rev-vdW-DF2 run on CaIr₄Si₂ (P4₂/mnm, #136), neutral Ir antisite on the Ca site, supercell of 28 atoms finished: N(E) within ~0.4 eV of E_F = 0.715 states/eV per atom
PET-OMAD-S (machine-learned potential) run on Sc₈Ge₃BiTe₄ (R-3m, #166), Si on the Ge site, 1 in every 6 substituted finished: substitution energy = 0.4 eV